Simulation summary

a regular Si-O bond near the interface of SiO2 on GaN(1-100) (1.3 Å into the amorphous SiO2 from interface 1, total charge 0, reaction: Si-O + H2 → Si-H + H-O) was studied in HISS (remark: one path at one site in one model; not checked against measurements), where its forward activation energy equals 3.12 eV, its energy of the transition state relative to the final state equals 1.55 eV and its energy change of the reaction (products minus reactants) equals 1.57 eV.
a C dangling bond back-bonded to three Si atoms near the interface of SiO2 on the polar (0001) and (000-1) faces of 4H-SiC (0.8 Å into the 4H-SiC from interface 2, the C face, (000-1), of 4H-SiC against SiO2, total charge 0, reaction: among the atoms of C• + HCl, a step that breaks Cl-H and forms Si-Cl and O-H) was studied in r2SCAN+rVV10 (remark: one path at one site in one model; a more direct path may be much lower; not checked against measurements), where its forward activation energy equals 1.58 eV and its energy of the transition state relative to the final state equals 0.32 eV.
Within HSE06, a Ge dangling bond (backed by three O) near the interface of GeO2 on Ge(001) (3.7 Å into the amorphous GeO2 from interface 2, total charge 0, reaction: Ge• + H2 → Ge-H + H) (remark: one path at one site in one model; not checked against measurements) is found to have a forward activation energy of 1.21 eV, an energy of the transition state relative to the final state of 0.21 eV and an energy change of the reaction (products minus reactants) of 1.00 eV.
an N dangling bond (backed by two Si) near the interface of nitrided SiO2 on Si0.75Ge0.25(110) strained to Si (0.3 Å into the amorphous SiO2 from interface 2, total charge +1, reaction: N-H → bare N + H in a nearby bond) was studied in r2SCAN (remark: one path at one site in one model; the bonds that change differ from those named; a carrier stays in the bands, so the reacting atoms have another charge; not checked against measurements), where its forward activation energy equals 3.05 eV.
Within HISS, a regular Zn-O bond near the interface of amorphous SiO2 on amorphous InGaZnO4 (model 2) (0.1 Å into the amorphous SiO2 from interface 1, total charge 0, reaction: Zn-O + H2 → Zn-H + H-O) (remark: one path at one site in one model; may include a change elsewhere in the stack; not checked against measurements) is found to have a forward activation energy of 1.59 eV, an energy of the transition state relative to the final state of 1.43 eV and an energy change of the reaction (products minus reactants) of 0.17 eV.
Within HSE06, near-interface regular Hf–O bond, a-HfO2 on a-SiO2 (2.1 Å into the amorphous HfO2 from interface 1, total charge 0, reaction: Hf-O + HF → Hf-F + H-O) (remark: one path at one site in one model; not checked against measurements) is found to have a forward activation energy of 1.17 eV.
Within RPBE, a near-interface Si dangling bond with three O back-bonds at SiO2/Si(001) (3.1 Å into the amorphous SiO2 from interface 1, total charge 0, reaction: Si• + H2 → Si-H + H) (remark: one path at one site in one model; an end point may not be fully relaxed; the same calculation in HSE06 missed its lab check) is found to have a forward activation energy of 0.56 eV.
Within HSE06, an As dangling bond, one As, one Ga and one In backbond, near the Al2O3/In0.5Ga0.5As(001) interface with As-terminated In0.5Ga0.5As (1.4 Å into the In0.5Ga0.5As from interface 2, the lower As-terminated (001) face of In0.5Ga0.5As against Al2O3, total charge 0, reaction: among the atoms of As• + HF, a step that breaks As-H and forms As-H) (remark: one path at one site in one model; a more direct path may be much lower; the dangling bond's spin starts on another atom; more than one step, with one saddle converged; not checked against measurements) is found to have a forward activation energy of 2.15 eV.
Within HISS, oxygen atom at a regular site near the amorphous Al2O3/amorphous InGaZnO4 interface (0.4 Å into the amorphous Al2O3 from interface 2, total charge +1, reaction: O-H → H on another O, sought towards the channel's middle) (remark: one path at one site in one model; the start is hardly a minimum; not checked against measurements) is found to have a forward activation energy of 0.04 eV and an energy change of the reaction (products minus reactants) of -0.91 eV.
Within HSE06, an O vacancy near an interface of the HfO2/SiO2/Si(001) stack (1.1 Å into the amorphous HfO2 from interface 2, the first interface of SiO2 with HfO2, total charge +1, reaction: H in the O vacancy → the vacancy + H on a nearby anion) (remark: one path at one site in one model; not checked against measurements) is found to have a forward activation energy of 3.05 eV.
an As dangling bond (back-bonded to two Ga and one Al) near the Al2O3/As-terminated GaAs(001) interface (1.0 Å into the GaAs from interface 2, the lower As-terminated (001) face of GaAs against Al2O3, total charge +1, reaction: among the atoms of As-H + H in a bond of the channel, a step that breaks As-Al and As-H and forms As-H and Ga-As) was studied in HSE06 (remark: one path at one site in one model; a more direct path may be much lower; not checked against measurements), where its forward activation energy equals 0.68 eV and its energy of the transition state relative to the final state equals 1.71 eV.
oxygen atom at a regular site near the amorphous Al2O3/amorphous In3GaZn2O8 interface (0.4 Å into the amorphous Al2O3 from interface 1, total charge +1, reaction: O-H → H on another O, sought towards the channel's middle) was studied in HSE06 (remark: one path at one site in one model; may include a change elsewhere in the stack; not checked against measurements), where its forward activation energy equals 0.04 eV, its energy of the transition state relative to the final state equals 1.04 eV and its energy change of the reaction (products minus reactants) equals -1.00 eV.
Within RPBE, an N dangling bond (backed by three Ga) near the interface of Si3N4 on the polar faces of Al0.25Ga0.75N (0.9 Å into the Al0.25Ga0.75N from interface 2, the N face, (000-1), of Al0.25Ga0.75N against Si3N4, total charge 0, reaction: N-H + H′2 → N-H′ + HH′) (remark: one path at one site in one model; an end point may not be fully relaxed; more than one step, with one saddle converged; not checked against measurements) is found to have a forward activation energy of 0.82 eV.
Within r2SCAN+rVV10, a regular Hf-O bond near the interface of amorphous HfO2 on amorphous In2O3 (1.5 Å into the amorphous HfO2 from interface 2, total charge 0, reaction: among the atoms of Hf-O + H2, a step that breaks In-O, In-O, In-O, In-O, In-O, O-Hf and H-H and forms In-O, In-O, In-O, In-O, In-O, In-O, In-O, O-H and O-H) (remark: one path at one site in one model; a more direct path may be much lower; an end point may not be fully relaxed; may include a change elsewhere in the stack; more than one step, with one saddle converged; not checked against measurements) is found to have a forward activation energy of 0.95 eV.
a Ga dangling bond back-bonded to three N atoms near the Al2SiO5/GaN(0001) interface (0.9 Å into the GaN from interface 1, the Ga face, (0001), of GaN against Al2SiO5, total charge 0, reaction: Ga• + H2 → Ga-H + H) was studied in HISS (remark: one path at one site in one model; the released atom ends up bonded, not free; not checked against measurements), where its forward activation energy equals 0.61 eV.
an N(Si)2 dangling-bond defect near the Si(001)/Si3N4 interface (3.3 Å into the amorphous Si3N4 from interface 1, total charge 0, reaction: N-H + H′2 → N-H′ + HH′) was studied in HSE06 (remark: one path at one site in one model; not checked against measurements), where its forward activation energy equals 2.99 eV, its energy of the transition state relative to the final state equals 3.25 eV and its energy change of the reaction (products minus reactants) equals -0.26 eV.
oxygen vacancy (V_O) close to the interface between amorphous HfO2 and amorphous InGa3Zn2O8 (0.1 Å into the amorphous HfO2 from interface 2, total charge +2, reaction: H in the O vacancy + H on a nearby anion → the vacancy + H2) was studied in HSE06 (remark: one path at one site in one model; an end point may not be fully relaxed; the reactants have a lower arrangement; not checked against measurements), where its forward activation energy equals 0.50 eV.
Within HSE06, near-interface trivalent germanium (two Ge back bonds, one O back bond), Al2O3 on Ge(001) (0.3 Å into the Ge from interface 2, the lower (001) face of Ge against Al2O3, total charge +1, reaction: Ge-H → bare Ge + H in a nearby bond) (remark: one path at one site in one model; a route with other bond changes is lower; a carrier stays in the bands, so the reacting atoms have another charge; not checked against measurements) is found to have a forward activation energy of 1.85 eV and an energy of the transition state relative to the final state of 0.39 eV.
an N vacancy near the interface of Si3N4 on the polar faces of GaN (6.0 Å into the GaN from interface 2, the N face, (000-1), of GaN against Si3N4, total charge +1, reaction: the N vacancy + H2 → 2 H on its cations) was studied in HISS (remark: one path at one site in one model; the H2 is bound to the site; the start is hardly a minimum; not checked against measurements), where its forward activation energy equals 0.04 eV and its energy change of the reaction (products minus reactants) equals -2.04 eV.
Within HSE06, a near-interface N dangling bond back-bonded to three Ga atoms in Al2O3/Al0.25Ga0.75N(0001) (1.0 Å into the Al0.25Ga0.75N from interface 2, the N face, (000-1), of Al0.25Ga0.75N against Al2O3, total charge +1, reaction: among the atoms of N-H + H on an anion, a step that breaks N-H and O-H and forms N-H and O-H) (remark: one path at one site in one model; a more direct path may be much lower; a higher saddle may be missing; more than one step, with one saddle converged; not checked against measurements) is found to have a forward activation energy of 2.23 eV and an energy of the transition state relative to the final state of 2.23 eV.
Within r2SCAN+rVV10, a regular Si-O bond near the interface of Si4O5N2 on Si(001) (0.7 Å into the Si from interface 1, total charge 0, reaction: Si-O + HF → Si-F + H-O) (remark: one path at one site in one model; not checked against measurements) is found to have a forward activation energy of 0.42 eV, an energy of the transition state relative to the final state of 1.40 eV and an energy change of the reaction (products minus reactants) of -0.98 eV.
Within r2SCAN+rVV10, Si dangling-bond defect of the N_2O≡Si type near the interface of Si2N2O on Si(001) (3.4 Å into the amorphous Si2N2O from interface 2, total charge 0, reaction: Si-H + H′2 → Si-H′ + HH′) (remark: one path at one site in one model; not checked against measurements) is found to have a forward activation energy of 2.31 eV, an energy of the transition state relative to the final state of 2.31 eV and an energy change of the reaction (products minus reactants) of 0.00 eV.
an O vacancy near the interface of amorphous HfO2 on amorphous Al2O3 (0.9 Å into the amorphous HfO2 from interface 1, total charge 0, reaction: among the atoms of the O vacancy + H2, a step that breaks Hf-H, Hf-H and Al-H and forms Hf-H, Hf-H and Al-H) was studied in r2SCAN (remark: one path at one site in one model; a more direct path may be much lower; not checked against measurements), where its forward activation energy equals 1.81 eV and its energy of the transition state relative to the final state equals 1.81 eV.
oxygen vacancy (V_O) close to the interface between amorphous Al2O3 and amorphous InGa3Zn2O8 (4.9 Å into the amorphous InGa3Zn2O8 from interface 1, total charge 0, reaction: the O vacancy + H2 → 2 H on its cations) was studied in HSE06 (remark: one path at one site in one model; not checked against measurements), where its forward activation energy equals 0.89 eV, its energy of the transition state relative to the final state equals 1.11 eV and its energy change of the reaction (products minus reactants) equals -0.22 eV.
Within HISS, an O vacancy near the interface of amorphous HfO2 on amorphous InGaZn4O7 (5.4 Å into the amorphous HfO2 from interface 1, total charge +1, reaction: H in the O vacancy → the vacancy + H on a nearby anion) (remark: one path at one site in one model; not checked against measurements) is found to have a forward activation energy of 2.34 eV, an energy of the transition state relative to the final state of 0.57 eV and an energy change of the reaction (products minus reactants) of 1.78 eV.
a Ge dangling bond backed by two Si and one Ge near the interface of SiO2 on relaxed Si0.5Ge0.5(001) (0.9 Å into the Si0.5Ge0.5 from interface 1, total charge 0, reaction: Ge• + H2O → Ge-OH + H) was studied in RPBE (remark: one path at one site in one model; the released atom ends up bonded, not free; not checked against measurements), where its forward activation energy equals 0.87 eV.
an O vacancy near the a-Al2O3/c-In2O3(001) (bixbyite) interface (1.2 Å into the amorphous Al2O3 from interface 1, total charge +2, reaction: H in the O vacancy + H on a nearby anion → the vacancy + H2) was studied in HSE06 (remark: one path at one site in one model; the reactants have a lower arrangement; not checked against measurements), where its forward activation energy equals 0.76 eV and its energy change of the reaction (products minus reactants) equals 0.33 eV.
Within r2SCAN, an unsaturated Si bond (backing atoms Ge, Ge, O) in the vicinity of the boundary between HfO2/SiO2 and Si0.75Ge0.25(001) constrained to the Si in-plane lattice parameter (0.4 Å into the Si0.75Ge0.25 from interface 4, the lower (001) face of Si0.75Ge0.25 against SiO2, total charge 0, reaction: Si• + H2 → Si-H + H) (remark: one path at one site in one model; the released atom ends up bonded, not free; the same calculation in HSE06 missed its lab check) is found to have a forward activation energy of 0.99 eV.
Within RPBE, a threefold-coordinated Ge atom with one dangling bond and three Ge neighbours, near the interface between HfO2 and Ge(001) (0.7 Å into the Ge from interface 2, the lower (001) face of Ge against HfO2, total charge 0, reaction: Ge• + H2 → Ge-H + H) (remark: one path at one site in one model; the released atom ends up bonded, not free; an end point may not be fully relaxed; more than one step, with one saddle converged; not checked against measurements) is found to have a forward activation energy of 0.88 eV.
Within r2SCAN, oxygen vacancy (V_O) close to the interface between amorphous HfO2 and amorphous In3GaZn2O8 (1.2 Å into the amorphous HfO2 from interface 2, total charge +2, reaction: H in the O vacancy + H on a nearby anion → the vacancy + H2) (remark: one path at one site in one model; an end point may not be fully relaxed; may include a change elsewhere in the stack; the reactants have a lower arrangement; not checked against measurements) is found to have a forward activation energy of 0.55 eV and an energy change of the reaction (products minus reactants) of 0.12 eV.
near-interface regular Hf–O bond, a-HfO2 on a-InGaZnO4 (1.5 Å into the amorphous HfO2 from interface 2, total charge 0, reaction: Hf-O + H2 → Hf-H + H-O) was studied in r2SCAN (remark: one path at one site in one model; more than one step, with one saddle converged; not checked against measurements), where its forward activation energy equals 0.81 eV and its energy of the transition state relative to the final state equals 0.42 eV.